formula; space group; theory; result
CrMnIr6; P4/mmm; DFT (r2SCAN); "reflectivity at 450 nm 68 %; reflectivity at 550 nm 65 %; reflectivity at 633 nm 63 %; reflectivity at 650 nm 62 %"
chromium sulfide bromide; Pmmn; r2SCAN+rVV10; "effective hole mass parallel to b 0.50 m₀; hole effective mass along the a axis 2.4 m₀; hole eff. mass (c direction) 2.4 m₀"